Calculated properties

When a free-standing 1.12 nm thick (100) film of PtSi [Pnma] (16 atomic layers, both faces Si-terminated and cut 0.96 Å above the next Pt layer) is calculated with PBEsol on rescaled r2SCAN geometries, the g(E$_F$), electronic density of states per atom at the Fermi level is 0.200 states/(eV atom).
When the reaction Ru(PF3)* → Ru* + PF3* on Ru(0001) precovered with 5.9 CO per nm² (A = 1.02 nm²) is calculated with r2SCAN+rVV10//rev-vdW-DF2 (remark: the same calculation in rev-vdW-DF2 missed its lab check on clean surfaces' barriers), the energy barrier for the surface reaction from the adsorbed initial state is 0.20 eV and the reverse barrier height, E$_b$,rev, from products at infinite separation on the surface is 0.34 eV.
We ran r2SCAN on a Li$_\text{Zr}$ center in monoclinic ZrO$_2$ [P2$_1$/c, monoclinic] (most stable geometry for each charge state) (remark: not checked against measurements) and found that its ε(-/3-) − E$_v$ is 0.89 eV, its pressure dependence of the (-1/-3) level above E$_V$, d(E$_T$ − E$_V$)/dP is 10 meV/GPa and its shift per unit pressure of the (-1/-3) trap depth measured from the conduction band edge, E$_C$ − E$_T$ is -9 meV/GPa.
We ran B3LYP-D4/C-PCM on the third transition state in the aqueous cleavage of the Si-O bond of Si(OH)3-OB(OH)3⁻ (a cluster model of borosilicate glass) by water (3 further explicit waters, in pure water, associative path; at this point: Si-O breaks) and found that its length of the Si–O bond to the leaving group is 2.198 angstrom and its imaginary frequency magnitude is 125 cm⁻¹.
We ran HSE06 on r2SCAN geometries on a Zn atom (bonded to 4 O at 1.89 to 2.06 Å) (the higher in coupling of 2 such) in InGaZnO$_4$ (amorphous, quench rate = 3 K/ps) (no defects, quench #4) (remark: such values missed their lab check; a learned potential made the glass) and found that its zinc-67 quadrupolar coupling C_Q is -22.3 MHz.
We ran ωB97M-V//ωB97X-D3(BJ) on gaseous InOF (name: fluorooxoindium) and found that its O 2p weight in the hole orbital created by vertical ionization is 90 %, its In 5p weight in the hole orbital created by vertical ionization is 7 % and its root-mean-square orbital radius r$_{rms}$ of the electron removed by vertical ionization is 1.1 angstrom.
When B$_\text{Si}$-N$_\text{O}$ in alpha-quartz SiO$_2$ [P3$_2$21, trigonal] (charge 0, spin 1, about C1 symmetry, nucleus: O with 2 Si at 1.59 to 1.62 Å, 2.73 Å from the atom with the most spin) is calculated with r2SCAN on HSE06 geometries (remark: the ground state is unsure; HSE06, which gave the structure, may spread the hole too far), the nuclear quadrupole coupling constant of ¹⁷O is -5.11 MHz and the Voronoi atomic spin population ρ is 0.033 electrons.
When the step running along the [1$\bar{1}$1] direction on the (110) facet of MoSi$_2$ (C11b structure, unreconstructed, one layer high, from the vicinal (2 1 -1) surface with terraces 5.9 Å wide, lowest-energy edge termination in PBEsol at midway chemical potentials, whose least coordinated atom is Si with 5 neighbours, stoichiometric) is calculated with LDA on rescaled PBEsol geometries (remark: the same calculation in r2SCAN+rVV10 missed its lab check), the step formation energy E$_{step}$ per unit cell along the step is 569 meV and the step formation energy β per unit length is 126.5 meV/Å.
When the reaction C4H10O3P* → C4H9* + HO3P* at a full inhibitor layer of butylphosphonic acid (bound by BuPO3H2 → PC4H10O3* + ½ H2; 5.9 per nm²) on clean (110) facet of Mo (supercell area of 1.54 nm²) is calculated with r2SCAN+rVV10 (remark: this method missed its lab check on layers' densities and losses; a lower path may exist; a structure isn't fully relaxed; other bonds change too), the activation energy barrier is 5.67 eV.
When the band of the antisymmetric Si-H stretch of SiH3 bonded to Si (one mode per cell) at the reacting site after the step Si2H6(g) → Si2H5* + H* (at two bonded surface atoms (bare Si and bare Si)) on (110)-oriented silicon with hydrogen surface termination outside the reaction site (simulation cell of 1.3 nm²) is calculated with r2SCAN+rVV10 (remark: not checked against measurements; this method's intensities are noisy on Si and Ge, and weak ones by twofold or more; the product may have lower forms), the infrared band strength per cell for out-of-plane polarisation is 2.1 km/mol.
When a F$_\text{O}$ center in WO$_3$ [P2$_1$/c, monoclinic] (2-fold W-coordinated 4e site, d$_{avg}$ = 1.91 Å, each μ fixed at its elemental-phase value) is calculated with rev-vdW-DF2 with HSE06 band edges (remark: not checked against measurements), the formation energy ΔE$_f$ with the Fermi level at the center of the bandgap is -2.07 eV and the equilibrium charge state for a mid-gap Fermi level is 1 e.
We ran HSE06 on an O vacancy with added N near the interface of amorphous SiO2 on amorphous InGaZnO4 (3.3 Å into the amorphous InGaZnO4 from interface 1) (remark: one site in one model; a metastable level; the glass itself may hold the carrier; this method missed its lab check) and found that its (0/-1) charge transition level above the VBM of amorphous InGaZnO$_4$ is 1.75 eV.
We ran LAK on r2SCAN geometries on an O atom (bonded to 1 In and 3 Zn at 1.91 to 2.18 Å) in amorphous ternary oxide containing indium and zinc in a mole ratio of 1 to 1 (no defects, quench #3) (remark: such values missed their lab check; a learned potential made the glass) and found that its ¹⁷O C_Q is 1.92 MHz.
When the reaction [C4H9S]* + HfCp(NMe2)3 → NMe2* + [C4H9S]Hf(C5H5)(NMe2)2 (HfCp(NMe2)3 = (cyclopentadienyl)tris(dimethylamido)hafnium) at a full inhibitor layer of butanethiol (bound by BuSH → C4H9S* + ½ H2; 6.1 per nm²) on clean (111) facet of Cu (surface cell area 1.48 nm², p = 10 Pa) is calculated with transition-state theory on rev-vdW-DF2//r2SCAN+rVV10 (remark: not checked against measurements; a structure isn't fully relaxed; a surface atom is drawn up, over an unknown barrier; an inhibitor lifts off the surface, over an unknown barrier; from a constrained structure, not a true saddle; with estimated vibrations), the log k (base 10, k in s⁻¹) for the surface reaction from the adsorbed state at 250 °C is -17.2.
We ran r2SCAN+rVV10 on the reaction Si-O + NH3 → Si-NH2 + H-O of one molecule with one Si-O bond in Si$_{27}$C$_{18}$O$_{45}$H$_{54}$ model of porous organosilicate glass (SiCOH) with two methyls for every three silicon atoms (search over bonds of this kind, lowest result) (remark: this method missed its lab check on reaction energies; the glass is a bond-switching model) and found that its energy of reaction from the separated gas molecule and glass, negative when energetically favored is 0.13 eV.
When the reaction O-H* + HfCl4 → O-HfCl3* + HCl at a full inhibitor layer of hexanethiol (bound by HexSH + OH* → C6H13S* + H2O; 4.2 per nm²), less one molecule per cell, on amorphous HfO2 with 6.7 OH per nm² (1.19 nm² cell, gas at 10 Pa) is calculated with transition-state theory on r2SCAN+rVV10 (remark: not checked against measurements; a higher saddle may lie on the way; an unconfirmed saddle; one patch of a glass that a learned potential made; with estimated vibrations), the activation energy for reaction out of the adsorbed state from the Arrhenius equation at 250 °C is 0.79 eV, the log10 of the prefactor of the reaction from the adsorbed state in s⁻¹ at 250 °C is 13.1, the log k (base 10, k in s⁻¹) for the surface reaction from the adsorbed state at 250 °C is 5.5, the base-10 logarithm of the reverse rate coefficient in s⁻¹ at 250 °C is 9.4 and the decadic logarithm of the reaction probability per incident molecule at 250 °C is 0.0.
We ran r2SCAN on r2SCAN+rVV10 geometries on a freestanding (001)-oriented Hf$_{0.5}$Zr$_{0.5}$O$_2$ thin film 8 cation layers thick, cut from the ferroelectric orthorhombic Pca2_1 phase (polar axis [001], Hf planes alternating with Zr planes, 1×2 cell, 1 × (O²⁻ adsorbed on the + face, O²⁻ removed from the − face) per 53 Å² cell) (remark: not checked against measurements) and found that its specific surface energy (mean of both faces) is 1.97 J/m^2, its E − E(bulk monoclinic P21/c) is 461.3 meV per cation, its E(parent bulk) − E(monoclinic P21/c bulk) is 55.3 meV per cation and its vacuum level (VL) offset of the +P face with respect to the −P face is -0.42 eV.
We ran HSE06 on C$_\text{N}$-Va$_\text{O}$ in Si$_2$N$_2$O [Cmc2$_1$, orthorhombic] (charge 0, spin 1/2, about C1 symmetry, nucleus: O with 2 Si at 1.63 Å, 2.89 Å from the atom with the most spin) and found that its ¹⁷O isotropic hyperfine coupling constant is -5.94 MHz, its anisotropic ¹⁷O hyperfine coupling constant b (A∥ = a + 2b) is -2.56 MHz, its nuclear quadrupole coupling constant of ¹⁷O is -5.50 MHz, its quadrupolar asymmetry parameter η$_Q$ is 0.12, its Voronoi atomic spin population ρ is 0.015 electrons and its net s-electron spin within the atom's projector augmented-wave sphere is 0.001 electrons.
We ran HISS on an N vacancy near the interface of Si$_3$N$_4$ on polar GaN surfaces (Si$_3$N$_4$/GaN interface #1 (Ga-polar, (0001)), 5.5 Å on the amorphous Si$_3$N$_4$ side, bonded to 3 Si, E$_F$ at the valence-band top of GaN, N$_2$ molecules as reference) (remark: one site in one model; includes a wider rearrangement of the stack; the defect moves or rebonds away from this site; not converged with the cell's size; not checked against measurements) and found that its E^f (q = -1) is 5.22 eV.
We ran scalar-relativistic r2SCAN on an isolated pair of neutral Se and Te atoms (lowest electronic state found) and found that its HOMO eigenvalue at an interatomic distance of 1.3 Å is -3.84 eV, its HOMO eigenvalue at an interatomic distance of 1.4 Å is -3.98 eV, its HOMO eigenvalue at an interatomic distance of 1.5 Å is -4.14 eV, its HOMO eigenvalue at an interatomic distance of 1.6 Å is -4.32 eV, its HOMO eigenvalue at an interatomic distance of 1.8 Å is -4.72 eV and its HOMO eigenvalue at an interatomic distance of 2 Å is -5.13 eV.
We ran RPBE ΔSCF on r2SCAN+rVV10 geometries on a Cl atom (bonded to Mo; one of 4 alike) of gaseous tetrachlorooxomolybdenum (MoOCl4) (gas phase, single molecule) (remark: its lab check passed, but lacked some of these elements) and found that its binding energy E$_b$ of the chlorine 2p3/2 level with respect to the vacuum level on a scale anchored to one measured peak is 205.68 eV and its Cl 2p3/2 XPS chemical shift referenced to the Cl atom bonded to H in the free HCl molecule is -1.71 eV.
When the gas-phase reaction In(NH2)3 → In(NH2)2 + NH2 is calculated with ωB97M-V//PBE0-D3(BJ) (remark: not checked against measurements), the bond dissociation enthalpy at 298 K is 302.3 kJ mol⁻¹, the ΔG (298 K, 1 bar) is 253 kJ mol⁻¹, the ΔG (500 K, 1 bar) is 220 kJ mol⁻¹ and the ΔG (700 K, 1 bar) is 187 kJ mol⁻¹.
We ran B2GP-PLYP-D3(BJ)//ωB97X-D3(BJ) on the gas-phase dissociative ionization e⁻ + SiMe(NMe2)2 → Si(NMe2)2⁺ + CH3 + 2 e⁻ (remark: not checked against measurements) and found that its 0 K thermochemical limit for the reaction is 9.09 eV.
When C$_2$H$_4$(ads) → CH$_2$CH(ads) + H(ads) on the Ir(211) surface is calculated with rev-vdW-DF2 (remark: not checked against measurements), the energy of reaction with all species adsorbed separately is -0.37 eV.